DFT results

| crystal | case | method | Einstein wavenumber ν̃_E in the stiffest direction with the remaining atoms held fixed [1/cm] | ν̃_E (intermediate-stiffness axis, all other atoms fixed) [1/cm] | Einstein wavenumber along the softest principal axis (all other atoms fixed) [1/cm] |
|---|---|---|---|---|---|
| AlN | N–Y complex (N_i–Y_Al), charge 0, Cs symmetry, atom: the defect's N, with 1 N, 2 Al and 1 Y as neighbours | r2SCAN | 1027 | 579 | 409 |